First-principles data

| Compound | Symmetry | System | Theory | Result |
|---|---|---|---|---|
| Zr3GeO | Cmcm | (100) surface, 3.5 Å film | r2SCAN+D3(BJ) | density of states within about 0.2 eV of the Fermi energy 0.524 states/eV per atom |
| SrMgHg2Al2 | C2/m | - | PET-MAD-S 1.6 (machine-learned potential) | volume per atom 23.1 Å3/atom |